crystal  space group  system  theory  remark  strain energy per atom [meV per atom]  σ (uniaxial, tension positive) [GPa]
PtSn4  Ccce  ε_[001] = -3%, uniaxial  PBEsol  doubtful: the k-mesh, or the interpolation on it, may be too coarse  6.379  -2.901